Calculated properties

CaIr2P2 [P3221], (10-10) surface, ending in P over Ir, from the bulk band edges
functional: r2SCAN
electron affinity (EA): 4.37 eV

CuInW₂O₈ [C2/c, no. 15], In_Cu
functional: HSE06
remark: further charges may be stable
trap level Et − Ev (2+/1+): 1.15 eV
trap depth Ec − Et (2+/1+): 0.53 eV

Sc₄Bi₃Te [Cmmm, no. 65], (201) facet, top layer Sc₄Bi₃Te, then Sc₄Bi₃Te
functional: r²SCAN+rVV10
outward relaxation of surface Sc atoms relative to the slab center: -0.22 Å
outward relaxation of surface Bi atoms relative to the slab center: 0.23 Å
outward relaxation of surface Te atoms relative to the slab center: 0.10 Å

ordered CdSiAs₀.₅P₁.₅ [C2, no. 5], (100) facet, top layer half a plane of AsP, then CdSi
functional: r2SCAN
mean E_surf: 0.99 J/m²
energy of occupied surface states above the valence band maximum: 0.23 eV
unoccupied surface-state position below the conduction band edge: 0.43 eV
mean tensile surface stress averaged over in-plane directions: 1.5 N/m

PdNF [P-1], (100) surface, ending in F over Pd
functional: r²SCAN+rVV10
WF: 5.54 eV

ordered BeTe₀.₅Se₀.₅ [I-42d, no. 122], F_Se, in the growth regime where the defect forms most readily
functional: r²SCAN with HSE06 band edges
formation energy for EF in the middle of the band gap: 2.21 eV

Y₅Cu₃ [P4/mmm, no. 123], (100) facet, top layer Y₂Cu₂, then Y₃Cu and, on the other side, top layer Y₃Cu, then Y₂Cu₂
functional: r2SCAN
mean E_surf: 1.34 J/m²
mean tensile surface stress averaged over in-plane directions: 0.7 N/m

AgCd2GaS4 [Pmn21], (100) surface, ending in AgGaS2 over S, from the bulk band edges
functional: HSE06
electron affinity (EA): 4.40 eV